Simulation summary

Sr3Ga2P4 (Pnnm) (bands: hse06, direction: fastest, kelvin: 600, field: 100, length: 50) was studied in ensemble Monte Carlo (on r2SCAN's valleys corrected by HSE06), where its electron drift velocity v<sub>d</sub> (E = 100 kV/cm, T = 600 K) equals 1.07 10⁷ cm/s, its ensemble-averaged electron energy at a field of 100 kV/cm and a lattice temperature of 600 K equals 0.234 eV, its mean electron velocity over the first 50 nm of travel (E = 100 kV/cm, T = 600 K) equals 1.11 10⁷ cm/s and its electron mobility parallel to the electric field at 600 K (Monte Carlo) equals 130 cm2/V·s.

MgNaAs (P4/nmm, #129) was studied in ensemble Monte Carlo (on r2SCAN's valleys corrected by HSE06), where its electron drift velocity v<sub>d</sub> (E = 100 kV/cm, T = 600 K) equals 0.68 10⁷ cm/s.